r2SCAN+rVV10 predicts that a surface O atom (bonded to 2 Zn, and to Zr of the adsorbate; 0.3 Å below the adsorbate-free surface's top heavy atom) beside the adsorbed product of the step O-H* + O-ZrCl3* → (O)2ZrCl2* + HCl (earlier: ZrCl4 binds at O-H and loses Cl as HCl) on amorphous InGaZnO<sub>4</sub> bearing 6.9 OH groups per square nanometer (surface concentration Γ = 0.86 nm⁻²) (remark: one small patch, and a learned potential made the glass; the surface is metastable, as it has a lower form; the product may have lower forms) has a smallest bond length d(O–Zn) of 1.92 Å, a largest bonded O–Zn distance of 2.01 Å and an O–Zr bond length to the adsorbate of 1.95 Å.